* TaV2ZrN4 (space group P2/m): r²SCAN+rVV10 net magnetic moment μ 0.5 μB/atom
* SnGaSb (space group P-3m1): DFT-PBEsol cell volume per atom 31 Å³ per atom